Computed values

Calculations on La2CuO4 [Cmce] with DFT-r2SCAN yield an average Bader charge of La of 2.10 e, an average Bader charge of Cu of 1.13 e and an average Bader charge of O of -1.33 e.

With DFT-r2SCAN, we obtain for NbPt6Cu5 [Cmmm] a Nb-4d N(EF) per eV per Nb atom of 0.50, a Pt-5d N(EF) per eV per Pt atom of 0.29 and a Cu-3d N(EF) per eV per Cu atom of 0.15.

Calculations on HfRhPdIn [F-43m] with DFT-r2SCAN yield a λ_dip (reflectance) of 600 nm and a reflectance R(λ_dip) of 31 %.

With r²SCAN+rVV10, we obtain for NaTlTcCl6 [P-31c] a ΔEf of -1.34 eV atom⁻¹.

Calculations on double perovskite Sr2YbRuO6 with DFT-r2SCAN yield an O 2p orbital occupancy per atom of 5.0 and an occupied O 2p band centre relative to the VBM of -2.60 eV.

Calculations on Ca2ZrSnN4 [P2/m] with DFT-r2SCAN yield an electron DOS effective mass of 0.50 mₑ, an effective DOS Nc (T = 300 K) of 9e+18 cm⁻³, an E_CB2 − E_CB1 of 0.21 eV, a hole effective mass mh* of 0.58 mₑ, a density of states effective mass of holes of 0.89 mₑ and a NV (300 K) of 2.1e+19 cm⁻³.

Calculations on Co2FeGa [P4/mmm] with DFT-r2SCAN yield a first-neighbor distance r(Co–Fe) of 2.45 Å and a first-neighbor distance r(Co–Ga) of 2.50 Å.

With DFT-r2SCAN, we obtain for SrCa2Cu [Cmcm] an EFG Vzz (Sr) of -2.90 ×10²¹ V/m², a Sr quadrupolar asymmetry parameter ηQ of 0.59, a modulus of the strontium nuclear quadrupole coupling e²Qq/h of 21.4 MHz, a highest zero-field quadrupole resonance frequency of the Sr nuclei of 3.47 MHz, an EFG Vzz (Ca) of 0.47 ×10²¹ V/m² and a Ca quadrupolar asymmetry parameter ηQ of 0.67.

With DFT-r2SCAN, we obtain for NbNi12Sb3 [P4/mmm] a Nb 4d orbital occupancy per atom of 4.3, an occupied Nb 4d band center relative to the Fermi level of -3.76 eV, a Ni 3d orbital occupancy per atom of 8.9, an occupied Ni 3d band center relative to the Fermi level of -2.19 eV, a Sb 5s orbital occupancy per atom of 1.6 and an occupied Sb 5s band center relative to the Fermi level of -11.12 eV.

Calculations on NiRuRh [C2/m] with DFT-r2SCAN yield a ΔEf of 0.06 eV atom⁻¹.

Calculations on Sc5Ge2Te2 [Cmce] with DFT-r2SCAN yield an EFG Vzz (Ge) of 5.31 ×10²¹ V/m², a Ge quadrupolar asymmetry parameter ηQ of 0.11, a modulus of the germanium nuclear quadrupole coupling e²Qq/h of 25.2 MHz, a highest zero-field quadrupole resonance frequency of the Ge nuclei of 4.19 MHz, an EFG Vzz (Te) of -2.72 ×10²¹ V/m² and a Te quadrupolar asymmetry parameter ηQ of 0.42.

With r²SCAN+rVV10, we obtain for CaPb2US6 [P21/c] a calculated energy gap of 0.99 eV.

Calculations on GdCo2B2C [I4/mmm] with DFT-r2SCAN yield an intensity reflection coefficient at 450 nm of 57 %, an intensity reflection coefficient at 550 nm of 57 %, an intensity reflection coefficient at 633 nm of 57 % and an intensity reflection coefficient at 650 nm of 56 %.

Calculations on K3Nd3US8 [R-3m] with r²SCAN+rVV10 yield an E(VB) − E(VB−1) in the spin channel of the valence-band maximum of 0.27 eV.

Calculations on Ca2PdAl3 [R-3m] with DFT-r2SCAN yield an energy width ΔE of the hyperbolic window of 0.00 eV and a mean imaginary part of the interband dielectric function from 800 to 2500 nm of 35.

With DFT-r2SCAN, we obtain for Hf3CBi [Cmcm] an average Bader charge of Hf of 1.29 e, an average Bader charge of C of -2.34 e and an average Bader charge of Bi of -1.54 e.

Calculations on C2H6MnO6 [P21/c] with r²SCAN+U+rVV10 yield a log-log slope of magnetic moment versus volume of 0.01 and a bulk modulus (K) of 23.9 GPa.

With DFT-r2SCAN, we obtain for La4Ir [Cmce] an average Bader charge of La of 0.57 e and an average Bader charge of Ir of -2.29 e.

With r²SCAN+rVV10, we obtain for BaCu2Sb4 [Fddd] an unscreened Drude plasma energy of 2.15 eV, a smallest eigenvalue of the unscreened plasma frequency tensor of 1.97 eV, a lowest plasmon frequency of 12.70 eV, an αs (opaque sample) of 54 %, a luminous transmittance T_lum for a 10 nm thin film of 25 % and an energy width ΔE of the hyperbolic window of 0.00 eV.

With r²SCAN+SOC, we obtain for VCrPt6 [P-6m2] a V orbital magnetic moment (spin quantization axis along c) of 0.068 Bohr magnetons, a Cr orbital magnetic moment (spin quantization axis along c) of 0.108 Bohr magnetons, a μ_orb of V (spins ∥ a) of 0.091 Bohr magnetons and a μ_orb of Cr (spins ∥ a) of 0.126 Bohr magnetons.

With r²SCAN+rVV10, we obtain for SrMo6Te8 [R-3] a plasma frequency of 1.12 eV, a root-mean-square Fermi velocity of 1.63 ×10⁵ m/s, an interconnect figure of merit ρλ of 76.9 ×10⁻¹⁶ Ω m², a lowest plasma frequency ωp of 0.81 eV, a maximum plasma frequency of 1.24 eV and a product of resistivity and electron mean free path along the most favourable axis of 65.0 ×10⁻¹⁶ Ω m².

With r²SCAN+rVV10 shifted to the HSE06 gap, we obtain for As2S3 [R-3m] a long-wavelength limit of the optical refractive index n∞ of 4.54, a high-frequency dielectric constant of 20.6, a n(589 nm) of 5.70, an optical birefringence (λ → ∞) of 0.592, a birefringence value (Δn) at λ = 589 nm of 1.171 and a photon energy hν at the 1 per micron onset of direct absorption of 1.42 eV. In experiments on As2S3 (P21/c), the electronic permittivity is 7.5. In experiments on As2S3 (amorphous), the refractive index is 2.41 (at 5300 nm). In experiments on As2S3 (orpiment, P21/c), the size of the birefringence is 0.62 (at 589 nm).

Calculations on FeRhIr [P3m1] with DFT-r2SCAN yield an EFG Vzz (Fe) of -3.21 ×10²¹ V/m², a Fe quadrupolar asymmetry parameter ηQ of 0.00, an EFG Vzz (Rh) of -3.31 ×10²¹ V/m² and a Rh quadrupolar asymmetry parameter ηQ of 0.00.

Calculations on CsCrTeO6 [P312] with DFT-HSE06 yield a calculated energy gap of 2.67 eV.